Calculated properties

crystal, symmetry, case, theory, remark, energy per atom referenced to the P-6m2-ordered phase with 32% unlike pairs [meV/atom]
Hf2Zr2C2SeS, P3m1, P3m1 order with 37% unlike pairs, HSE06, doubtful: it includes the strain energy of another functional's geometry, 0.635